Computed values

formula & space group & system & method & remark & result & observed \\
\hline
wurtzite GaSb & P63mc & (11-20) surface, 4.3 Å film & SevenNet-l3i5 (machine-learned potential) & - & surface formation energy 0.35 J/m² & - \\
SnO2 & P3121 & (0001) surface, 12.8 Å film & r2SCAN & - & surface formation energy 0.43 J/m² & - \\
rhombohedral In2 P1 Sb1 & R3m & - & PW91 & doubtful & D(E) averaged from about 0.4 eV below to about 0.4 eV above E$_{F}$ 0.060 states/eV per atom & - \\
hexagonal Hf$_{3}$Ti$_{2}$MoN$_{6}$ (hafnium titanium molybdenum nitride) & P$\bar{6}$2m & - & LDA & - & D(E) averaged from about 0.4 eV below to about 0.4 eV above E$_{F}$ 0.347 states/eV per atom; HfTiN$_{2}$–HfMoN$_{2}$ mixing energy (P$\bar{6}$m2 endmembers as reference) -45.14 meV atom⁻¹ & - \\
monoclinic CdAu$_{3}$P$_{6}$ (cadmium gold phosphide) & C2 & - & PBEsol & doubtful: the cell and its end members may not have kept one structure & Au$_{2}$P$_{3}$–Cd$_{2}$P$_{3}$ mixing energy (C2/m endmembers as reference) -5.952 meV atom⁻¹ & - \\
Mo3S4Se2 & Cm & - & PBE+D3(BJ) & - & hole eff. mass (directional harmonic avg.) 0.776 mₑ & - \\
triclinic Bi2 Sb2 Se3 Te3 & P$\bar{1}$ & neutral Bi$_\text{Te}$ center (3-fold site), 30-atom cell, from the pure elements & r2SCAN+D4 & doubtful: it includes the strain energy of another functional's geometry & defect formation energy 0.64 eV & - \\
monoclinic In2 S2 Se1 & C2 & - & rVV10 & doubtful: it includes the strain energy of another functional's geometry & enthalpy of formation -0.56 eV atom⁻¹ & - \\
trigonal Bi$_{2}$Se (bismuth selenide) & P$\bar{3}$m1 & (10$\bar{1}$0) surface plane, 3.6 Å film & PBEsol & - & avg. NN distance r$_{NN}$ 2.792 Å; film thickness (nucleus to nucleus) 2.915 Å; shortest interatomic distance d$_{min}$ 2.685 Å & - \\
monoclinic lutetium niobate & P2$_{1}$ & - & HSE06@PBE & - & calculated band gap E$_{g}$ 4.91 eV & - \\
CoPtGeSi & Pmc21 & (010) surface, 12.1 Å film & PBEsol & - & avg. NN distance r$_{NN}$ 2.309 Å; film thickness (nucleus to nucleus) 10.61 Å; shortest interatomic distance d$_{min}$ 2.261 Å & - \\
Mo1 Se3 Te1 W1 & - & freestanding sheet & PBE & doubtful & IP 5.30 eV & - \\
rhombohedral C1 Si4 & R3m & (11$\bar{2}$0) surface plane, 3.5 Å film & r2SCAN & - & surface formation energy 0.71 J/m² & - \\
trigonal C1 Ge2 Si2 Sn1 & P3m1 & P$_\text{C}$ center, 1 in 4 & r2SCAN & doubtful & energy of substitution -1.07 eV & - \\
Ti5CN4 & C2/m & neutral Ti vacancy (next to 6 N), 30-atom cell & WC & - & D(E) averaged from about 0.4 eV below to about 0.4 eV above E$_{F}$ 0.299 states/eV per atom & - \\
rhombohedral rhodium(III) oxide & R$\bar{3}$c & (0001) surface plane, 9.4 Å film & RPBE & - & electron affinity 4.40 eV & - \\
rutile germanium dioxide & - & In$_\text{Ge}$ center, 1 in 8 & PBEsol & - & a-axis length 4.503 Å; cell parameter along the c axis 2.935 Å; average nearest-neighbor distance at the 6-coordinate dopant site 2.082 Å; change in cell volume per atom 5.238 % & - \\
ZnGeN2 & P3m1 & (11-20) surface, 9.6 Å film & revPBE & doubtful: it includes the strain energy of another functional's geometry & surface formation energy 0.84 J/m² & - \\
LaYTa2O8 & P2 & - & LDA & - & a-axis length 5.167 Å; unit-cell edge length b 5.488 Å; cell parameter along the c axis 5.343 Å & - \\
alpha-cristobalite silica & - & (100) surface plane, 7.6 Å film & PBEsol & - & electron affinity 2.48 eV & SiO2 (phase not stated): electron affinity 0.9 eV \\
cubic RuGe (ruthenium germanide) & Pm$\bar{3}$m & (110) surface plane, 17.2 Å film & PBEsol & doubtful: it includes the strain energy of another functional's geometry & surface formation energy 1.60 J/m² & - \\
orthorhombic NiCuAl intermetallic & Imm2 & (010) surface plane, 5.0 Å film & PET-OMat-S (machine-learned potential) & - & surface formation energy 1.92 J/m² & - \\
rhombohedral Cu$_{2}$Al$_{3}$ intermetallic & R$\bar{3}$m & (10$\bar{1}$1) surface plane, 7.3 Å film & r2SCAN & - & electron work function 4.26 eV & - \\
cubic Li$_{3}$MgAg$_{4}$ intermetallic & Im$\bar{3}$m & - & PET-OMat-S (machine-learned potential) & - & mean atomic volume 16.9 Å3/atom & - \\
Li5SbO5 & C2/m & neutral Li vacancy (site 2 of 3), 33-atom cell & PBEsol & - & total magnetic moment per cell 1 μB; maximum site-projected spin moment 0.123 μB & - \\
trigonal Ge6 Si1 Sn1 & P3m1 & Sb$_\text{Sn}$ center, 1 in 4 & LDA & doubtful: it includes the strain energy of another functional's geometry & energy of substitution 0.46 eV & - \\
La2Al3In & Pmm2 & Zn substituting for Al (next to 2 Al and 1 In), 16.7% Zn & PBEsol & - & a-axis length 3.852 Å; unit-cell edge length b 4.671 Å; cell parameter along the c axis 8.107 Å; average nearest-neighbor distance at the 3-coordinate dopant site 2.680 Å; change in cell volume per atom -0.148 % & - \\
hexagonal BaSn$_{3}$ intermetallic & P6$_{3}$/mmc & - & MACE-MPA-0 (machine-learned potential) & - & enthalpy of formation -0.47 eV atom⁻¹ & formation enthalpy -46.5 kcal/mol (298 K) \\
glaserite-type K$_{3}$NaCr$_{2}$O$_{8}$ & - & Br$_\text{O}$ center (2-fold site), 4.17% Br & PBE & - & total magnetic moment per cell 1 μB; maximum site-projected spin moment 0.830 μB & - \\
B2 ScRu & Pm-3m & (110) surface, 13.6 Å film & r2SCAN & - & D(E) averaged from about 0.2 eV below to about 0.2 eV above E$_{F}$ 0.782 states/eV per atom & - \\
monoclinic PbGe$_{5}$ (lead germanide) & C2/m & (001) surface plane, 9.8 Å film & PBE & - & surface formation energy 0.79 J/m² & - \\
tetragonal Hf$_{5}$Nb$_{3}$C$_{8}$ (hafnium niobium carbide) & P4/mmm & - & r2SCAN & - & D(E) averaged from about 0.4 eV below to about 0.4 eV above E$_{F}$ 0.221 states/eV per atom & - \\